Task: estimate the GFN1-xTB (tight binding) result for Ga2AlPAs2 in Cm.
Answer: volume 22.7 Å³ per atom

Q: What does CHGNet 0.3.0 (machine-learned potential) give for barium monoferrite (BaFe2S4) in I4/m?
A: The volume is 21.0 Å³ per atom.